First-principles data

TaNbNi<sub>2</sub>Si<sub>4</sub> [Pmmm] (at 2.5 GPa) was studied in LDA, where its computed VBM–CBM gap equals 0.0 eV.